Calculations on the titanium–nitrogen complex (Ti_Hf–N_i) in monoclinic HfO2 (spin magnetic moments of 1 and 0 μB in charge states +2 and +1, respectively) with r²SCAN (remark: this method missed its lab check) yield a charge-state transition level (2+/+) referenced to the VBM of 1.07 eV and a charge-state transition level (2+/+) under the CBM of 3.51 eV. Calculations on the aluminum–fluorine complex (Al_Si–F_C) in 4H-SiC (ground-state configuration in each charge state) with DD-r²SCAN (remark: not checked against measurements) yield a charge-state transition level (2+/0) referenced to the VBM of 1.59 eV, a ∂(ε(+2/0) − E_VBM)/∂P of 2 meV/GPa and a shift per unit pressure of the (+2/0) trap depth measured from the conduction band edge, E_C − E_T of 1 meV/GPa.